Computed values

Ca2PtN2 (space group I4/mmm) by HSE -> theoretical least direct gap 1.31 eV